Simulation summary

When a surface Al atom (bonded to 6 Ni and 4 Al, and to Co of the adsorbate; level with the adsorbate-free surface's top heavy atom) beside intact adsorbed CoCp(CO)2 on clean NiAl(110) (surface coverage 1.08 nm⁻²) is calculated with r2SCAN+rVV10, the length of the shortest aluminum–nickel bond is 2.46 Å, the maximum Al–Ni bond length is 2.55 Å, the d_min(Al–Al) is 2.86 Å, the Al-Al bond length (max) is 2.92 Å and the r(Al_surf–Co_ads) is 2.48 Å.